Calculated properties

According to DFT-r2SCAN, a substitutional Co impurity at the Rh site in Ru<sub>5</sub>Rh<sub>2</sub>Al<sub>7</sub> (#10) (1/4 substitution) has a DOS near E<sub>F</sub> (about ±0.4 eV) of 0.585 states/eV per atom. At the PBEsol+DMFT level, TiCrCo<sub>2</sub> (#123) shows a highest long-lived on-site d-electron moment in the paramagnetic (PM) phase of 3.038 μB and an instantaneous d-shell moment (maximum over sites) of 3.405 μB. At the DFT-r2SCAN level, V substituting for In in Nb3In (Pm-3n) (25% V) shows a unit-cell parameter a of 5.276 angstrom, an average distance from the dopant site to its 12 nearest neighbors of 2.854 angstrom and an atomic volume change ΔΩ/Ω<sub>0</sub> of -1.867 %. At the HSEsol level, a (111) surface slab of Fr2WBr6 (about 12 Å thick (on the ordered crystal's own axes), with I for the outermost Br) shows a theoretical band gap of 0.00 eV. At the DFT (LDA) level, a substitutional Sn impurity at the In site (site 2 of 6) in In<sub>6</sub>NP<sub>4</sub>As (#156) (1/18 substitution) (remark: doubtful: it includes the strain energy of another functional's geometry) shows an energy of substitution of 0.68 eV. At the DD-r2SCANH level, a substitutional In impurity at the Sn site in NiSnF<sub>6</sub> (#148) (1/4 substitution) shows a theoretical width of the largest electronic gap close to E<sub>F</sub> of 5.922 eV, a theoretical occupied-unoccupied gap of 0.000 eV, a total spin moment per cell of 9 μB and a largest on-site spin moment of 2.070 μB. According to DFT-PBEsol, Rb<sub>2</sub>PdBrCl<sub>2</sub>I (#38) (remark: doubtful) has a directional harmonic mean hole mass ⟨1/m<sub>h</sub>*⟩⁻¹ of 1.823 m₀. At the DFT-PBEsol level, a (010)-oriented CdZn<sub>3</sub>S<sub>3</sub>Se surface (#8) (3.9 Å thick layer) shows a theoretical band gap of 2.79 eV. According to DFT-HSE06, a substitutional Se impurity at the Te site in a sheet of germanium telluride (with 11.1% selenium) has a thickness between the outermost atoms of 1.591 angstrom, an average distance from the dopant site to its 3 nearest neighbors of 2.556 angstrom and a relative change in area per atom of -1.522 %. According to DFT-r2SCAN, ZrCu<sub>2</sub>Sn (#194) has a unit-cell parameter a of 4.294 angstrom and a lattice parameter c of 8.433 angstrom. According to DFT (LDA), a substitutional As impurity at the Te site (site 4 of 4) in Pb<sub>4</sub>SnSTe<sub>4</sub> (#8) (1/12 substitution) has an energy of substitution of 0.88 eV. According to DFT-PBEsol, Nb substituting for Ti (site 3 of 4) in Ti4ZnGa11 (P4mm) (25% Nb) has a DOS near E<sub>F</sub> (about ±0.4 eV) of 0.296 states/eV per atom. At the mBEEF level, the (110) surface of MgTiZn2 (Fm-3m) (4.5 Å film) (remark: doubtful: it includes the strain energy of another functional's geometry) shows a γ<sub>surf</sub> of 1.17 J/m^2. At the PET-OMat-S (machine-learned potential) level, TiMnFePt (#216) shows a polycrystalline P-wave velocity of 4.583 km s⁻¹, a speed of sound (shear waves, polycrystal) of 2.169 km s⁻¹ and an elastic Debye temperature θ<sub>D</sub> of 301.4 K. At the DFT-r2SCAN level, a neutral La-on-Ru antisite in LaNiRuGe<sub>2</sub> (#119) (periodic cell with 25 atoms) shows a DOS near E<sub>F</sub> (about ±0.4 eV) of 0.502 states/eV per atom. At the DFT-HSE06 level, a substitutional Y impurity at the La site in LaTiGe<sub>3</sub> (#194) (1/6 substitution) shows an energy of substitution of 0.64 eV. At the DFT-PBEsol level, BaSrZn<sub>4</sub>AlSn<sub>3</sub> (#24) shows an E<sub>form</sub> of -0.38 eV per atom. At the DFT-PBEsol level, a substitutional Ag impurity at the Cu site in La<sub>3</sub>CuSnS<sub>7</sub> (#173) (1/4 substitution) shows an energy of substitution of 0.38 eV. According to DFT (LDA), a (10-10)-oriented Y<sub>3</sub>PtZn<sub>3</sub>Si<sub>2</sub> surface (#189) (11.7 Å thick layer) (remark: doubtful: it includes the strain energy of another functional's geometry) has a γ<sub>surf</sub> of 1.60 J/m^2. According to DFT-r2SCAN, a neutral vacancy on the Pt sublattice in Co<sub>2</sub>PtNi<sub>3</sub> (#38) (36-atom supercell, elemental reference states) has a formation enthalpy of 1.81 eV. At the DFT (LDA) level, a substitutional O impurity at the N site (next to 6 Mo) in NbMo<sub>2</sub>CrN<sub>4</sub> (#156) (1/16 substitution) (remark: doubtful: it includes the strain energy of another functional's geometry) shows an energy of substitution of -0.53 eV. According to r2SCAN+rVV10, Y3Sc2AlN6 (C2/m) (remark: doubtful) has an effective mass of electrons of 0.26 m₀. According to DFT-HSE06, a (11-20) film of MgTi3O6 (about 8 Å thick (on the ordered crystal's own axes)) has a theoretical band gap of 0.78 eV. At the DFT-r2SCAN level, a (100)-oriented Ga<sub>2</sub>Sn<sub>2</sub>Bi surface (#127) (8.6 Å thick layer) shows a mean nearest-neighbour (NN) spacing of 2.877 angstrom, a vertical distance between the film's topmost and bottommost nuclei of 7.089 angstrom and a shortest nearest-neighbor distance of 2.789 angstrom. According to BEEF-vdW, a (010)-oriented Nb<sub>3</sub>AsP<sub>2</sub> surface (#43) (14.3 Å thick layer) has an electron affinity of 4.20 eV. According to vdW-DF3-opt2, a substitutional Pb impurity at the In site in Cu<sub>17</sub>In<sub>2</sub> (#166) (1/4 substitution) has a DOS near E<sub>F</sub> (about ±0.4 eV) of 0.346 states/eV per atom. According to DFT-HSE06, a substitutional Te impurity at the Sb site in ordered Ga<sub>0.5</sub>Al<sub>0.5</sub>Sb (#21) (with 16.7% tellurium) has a DOS near E<sub>F</sub> (about ±0.4 eV) of 0.310 states/eV per atom. According to r2SCAN+D3(BJ)+SOC, Te substituting for Sb (site 1 of 3) in Al8P2As3Sb3 (Cm) (1 in 12) (remark: doubtful: it includes the strain energy of another functional's geometry) has an energy of substitution of 0.31 eV. According to HSE06+D3, a freestanding sheet of ScInS<sub>3</sub> (#36) (2 layers thick) has an energy of cleavage of 0.24 J/m^2. According to DFT-HSE06, a neutral vacancy on the Pb sublattice (next to 5 Se and 1 Te) in Pb<sub>3</sub>SnSe<sub>3</sub>Te (#38) (32-atom supercell, elemental reference states) (remark: doubtful: it includes the strain energy of another functional's geometry) has a formation enthalpy of 1.85 eV. At the HISS level, Li2PtF6 (P42/mnm) shows a theoretical lowest direct band-gap energy E<sub>dir</sub> of 6.002 eV. At the MACE-MPA-0 (machine-learned potential) level, a (100)-oriented Nb<sub>5</sub>In<sub>2</sub> surface (#12) (9.9 Å thick layer) shows a γ<sub>surf</sub> of 1.73 J/m^2.